Computed values

Within PET-MAD-S 1.6 (machine-learned potential), TiNbN2 (space group Pmm2) is found to have a Hill shear modulus of 214.1 GPa, an aggregate Young's modulus Y (VRH) of 503.0 GPa, a ν<sub>H</sub> of 0.174, a longitudinal sound velocity v<sub>l</sub> (polycrystalline) of 8.913 km/s, a speed of sound (shear waves, polycrystal) of 5.597 km/s and a Debye temperature (elastic) of 844.6 K.

Within MACE-MPA-0 (machine-learned potential), ZrMoCS (space group P-6m2) is found to have a Hill shear modulus of 66.00 GPa, an aggregate Young's modulus Y (VRH) of 174.9 GPa, a stiffness matrix element C11 of 268.3 GPa, a stiffness matrix element C12 of 123.6 GPa, a stiffness matrix element C13 of 125.3 GPa and a stiffness matrix element C33 of 219.8 GPa.

Within PET-OMat-S (machine-learned potential), trigonal Mo<sub>2</sub>WTaN<sub>4</sub> (space group P3m1, #156) is found to have a Hill shear modulus of 212.2 GPa, an aggregate Young's modulus Y (VRH) of 527.8 GPa, a stiffness matrix element C11 of 547.0 GPa, a stiffness matrix element C12 of 221.9 GPa, a stiffness matrix element C13 of 212.7 GPa and a stiffness matrix element C33 of 724.0 GPa.

Within PBE, hexagonal InCuS<sub>2</sub> (space group P6<sub>3</sub>/mmc, #194) is found to have a Hill shear modulus of 14.40 GPa, an aggregate Young's modulus Y (VRH) of 39.86 GPa, a stiffness matrix element C11 of 69.27 GPa, a stiffness matrix element C12 of 32.15 GPa and a stiffness matrix element C13 of 44.53 GPa.

Within PET-OMat-S+D3(BJ) (machine-learned potential), trigonal Ga<sub>2</sub>S<sub>3</sub> (space group P-3m1, #164) (same cell size and shape as In<sub>2</sub>S<sub>3</sub>) is found to have a Hill shear modulus of 8.39 GPa, an aggregate Young's modulus Y (VRH) of 19.67 GPa, a stiffness matrix element C11 of 64.07 GPa, a stiffness matrix element C12 of 29.17 GPa, a stiffness matrix element C13 of -4.48 GPa and a stiffness matrix element C33 of 1.75 GPa.

cubic Ag (space group Fm-3m, #225) was studied in PET-OMat-S (machine-learned potential), where its Hill shear modulus equals 21.85 GPa, its aggregate Young's modulus Y (VRH) equals 60.52 GPa, its stiffness matrix element C11 equals 102.4 GPa, its stiffness matrix element C12 equals 79.88 GPa, its stiffness matrix element C44 equals 33.95 GPa and its ν<sub>H</sub> equals 0.385. Experimentally, Ag (Fm-3m) has a shear modulus of 30.3 GPa (293 K, isotropic aggregate), a Young's modulus of 75 GPa (annealed), a C11 of 124 GPa (single crystal, 300 K), a C12 of 93.4 GPa (fcc, 298 K), a C44 of 46.1 GPa (single crystal) and a Poisson's ratio of 0.37 (fcc).

Within MACE-MPA-0 (machine-learned potential), LuSi2NbO8 (space group I-4m2) is found to have a Hill shear modulus of 88.51 GPa, an aggregate Young's modulus Y (VRH) of 231.2 GPa, a stiffness matrix element C11 of 356.2 GPa, a stiffness matrix element C12 of 63.92 GPa, a stiffness matrix element C13 of 131.7 GPa and a stiffness matrix element C33 of 450.2 GPa.

Within SevenNet-l3i5 (machine-learned potential), PtNi3GeSi3 (space group Pm) is found to have a Hill shear modulus of 46.24 GPa and an aggregate Young's modulus Y (VRH) of 126.1 GPa.